Computed values

HSE06 run on LiSb3O4Cl2 [Amm2], (100) plane strained biaxially by +3% finished: longest Li–neighbour distance in the first coordination sphere = 2.075 angstrom, lattice strain perpendicular to the (100) planes = -0.344 %